Compound & Space group & Case & Theory & Remark & Result \\
\hline
AgPt5 & C2/m & - & r²SCAN & without LO-TO splitting & highest phonon wavenumber at q = 0 (without LO–TO splitting) 201 cm-1 \\
LaSnSiSb & Pmmm & - & r²SCAN & doubtful & density of states within about 0.4 eV of the Fermi energy 0.551 states/eV per atom \\
Cs2AgTaSe4 & Fddd & +1% strain applied along the [010] axis & r²SCAN & - & strain-induced change in total energy 0.176 meV/atom; longitudinal stress in uniaxial tension (+) or compression (−) 0.156 GPa \\
V2MoAu & P4/mmm & - & GGA-PBEsol & - & lowest Γ-point phonon frequency excluding acoustic modes (imaginary reported as negative) 119.2 cm-1 \\
AuCN & P6mm & - & AFQMC & - & cohesive energy 4.921 eV/atom \\
K2AuBr2Cl2 & Cmmm & - & HSE & - & arithmetic mean of the Voigt and Reuss shear moduli 6.13 GPa; E_Hill 15.63 GPa; largest normal-mode wavenumber at the simulation cell's Brillouin-zone center 265.5 cm-1; formation energy referenced to the P4/mmm phases of K2AuBr4 and K2AuCl4 -0.081 meV/atom; Poisson's ratio (Hill) 0.274; longitudinal sound speed in the polycrystalline material 2.323 km s⁻¹ \\
BiSbO3 & Pna21 & - & HSE & doubtful: it includes the strain energy of another functional's geometry & formation energy referenced to the Pccn phases of Bi2O3 and Sb2O3 -16.07 meV/atom \\
GaAl3N3Sb & Cm & - & r²SCAN & - & cell volume per atom 15.8 Å³/atom \\
TaNbMn & Imma & - & HSE & doubtful: it relaxed to a cell whose proportions differ from the given one's by over 8% & enthalpy of formation 0.27 eV/atom \\
Mo2Nb2CN3 & Pmm2 & - & GGA-PBEsol & - & cell volume per atom 10.3 Å³/atom \\
LiBa4AgC2O10 & I-42m & - & MACE-MPA-0 (machine-learned potential) & - & cell volume per atom 15.2 Å³/atom \\
stannite Cu2ZnGeS4 & I-42m & - & r²SCAN & - & largest normal-mode wavenumber at the simulation cell's Brillouin-zone center 372.3 cm-1 \\
NaAlSnTeSe3 & P1 & - & AM05 & - & enthalpy of formation -0.63 eV/atom \\
Al4PAs3 & R3m & 2 GPa & LC-ωPBE & - & theoretical smallest direct gap 7.913 eV \\
LaIrCoO6 & P312 & - & HSE & - & enthalpy of formation -1.64 eV/atom \\
Cd3Pt4Ga & I4/mmm & - & r²SCAN & without LO-TO splitting & highest phonon wavenumber at q = 0 (without LO–TO splitting) 192 cm-1 \\
AgHg2InSe3S & Cm & - & HSE & - & enthalpy of formation -0.42 eV/atom \\
CdAlSbSe & R3m & - & TASK & - & mh* (harmonic average over directions) 0.257 m_0 \\
ScNi4Sb & F-43m & - & PET-OMat-S (machine-learned potential) & - & lowest Γ-point phonon frequency excluding acoustic modes (imaginary reported as negative) -61.54 cm-1 \\
LaPbSbO6 & P312 & - & BLYP & - & arithmetic mean of the Voigt and Reuss shear moduli 45.02 GPa; E_Hill 118.3 GPa; second-order elastic constant C11 191.5 GPa; second-order elastic constant C12 98.43 GPa; second-order elastic constant C13 70.72 GPa \\
ZrSn2S4Se2 & P3m1 & 1 GPa & LDA & - & theoretical E_gap 0.43 eV \\
AuIrO2 & P63/mmc & - & r²SCAN & - & cell volume per atom 13.3 Å³/atom \\
Mn5HgS2Te4 & P3m1 & - & PET-OMat-S (machine-learned potential) & not the ground state; without LO-TO splitting & highest phonon wavenumber at q = 0 (without LO–TO splitting) 290 cm-1 \\
BeZn4Se3Te2 & Imm2 & - & HSE & - & theoretical smallest direct gap 2.226 eV \\